DFT results

According to DFT (PBE), Bi substituting for Si in MnSiN2 in Pna21 (1 in 8) (remark: doubtful) has a substitution energy E_sub of 6.48 eV.